compound & space group & case & theory & greatest distance moved by any host atom [Å] \\
\hline
Au$_{2}$PdZn$_{3}$Zr$_{3}$ & P$\bar{6}$2m, no. 189 & neutral interstitial zinc, 27-atom cell & PBEsol & 2.000 \\
AsSr & P$\bar{6}$m2, no. 187 & neutral interstitial helium, 32-atom cell & r2SCAN & 0.022 \\
Mg14MnGa & P-6m2 & neutral N interstitial, 48-atom cell & r2SCAN & 0.106 \\
Co$_{3}$MgMnO$_{8}$ & C2, no. 5 & neutral interstitial helium, 26-atom cell & PBEsol & 0.028 \\